Computed values

Task: estimate the RPBE on r2SCAN geometries result for substitutional Mo on the Ta site in amorphous Cu50Ta50 (site average) (remark: the same calculation in r2SCAN missed its lab check; a learned potential made the glass; some hops don't start from their lowest state; only 2 sites gave a value; sites were chosen for an easy hop of the host's atom).
Answer: vacancy-hop activation energy relative to Ta self-diffusion (migration barrier difference minus binding energy) 0.53 eV

Q: What does RPBE on r2SCAN geometries give for substitutional Si on the Ta site in amorphous Ta50Si20N30 (site average) (remark: not checked against measurements; a learned potential made the glass; some hops differ from the host atom's; some hops end in hardly any well; only 2 sites gave a value; sites were chosen for an easy hop of the host's atom)?
A: The vacancy-hop activation energy relative to Ta self-diffusion (migration barrier difference minus binding energy) is -1.27 eV.